DFT results

BaCuSn3 [I4mm]
functional: PBEsol
remark: doubtful
DOS near EF (about ±0.4 eV): 0.265 states/eV per atom